orthorhombic (Pca2_1) ZrO2(001) ferroelectric capacitor with W(110) electrodes at zero bias, 8 cation planes thick, bcc W strained to fit the film, abrupt single-domain model, polarization counted from cubic fluorite, with 1/2 O added for each outermost cation at its top interface by RPBE on r2SCAN+rVV10 geometries (remark: not checked against measurements; such voltages were far off in lab checks, mostly with the wrong sign) → internal bias voltage at zero displacement field (top minus bottom electron barrier height) -0.31 V